DFT results

Ti3SiO (space group Cmcm) by rVV10 -> DOS near EF (about ±0.2 eV) 0.447 states/eV per atom